Computed values

We ran r2SCAN+rVV10 on Cu_3 supported on the 0.5 ML (2×1) phase of O chemisorbed in the threefold hollows of W(110) (lowest-energy 3D or upright configuration) and found that its shortest Cu-Cu distance within the cluster is 2.32 Å, its shortest distance to a surface W atom is 2.55 Å, its net Bader charge on the cluster is -0.09 e, its net Hirshfeld spin moment on the cluster is 0.0 μB and its adhesion energy against the free cluster frozen in this shape (positive if bound) is 5.42 eV.

We ran ωB97M-V/C-PCM//B3LYP-D4 on the Si(OH)<sub>3</sub>-NH<sub>2</sub> + H2O reaction in aqueous solution (H<sub>2</sub>PO<sub>4</sub>⁻-assisted Si–N cleavage, silicon nitride cluster model) (3 additional explicit water molecules, 1 M etchant, associative pathway, not the lowest path found) (remark: this method missed its lab check; ωB97M-V's Si-N barriers are far below those from measured etch rates) and found that its Gibbs energy barrier at 25 °C (largest rise from the reactants or any minimum reached first) is 69.8 kJ/mol.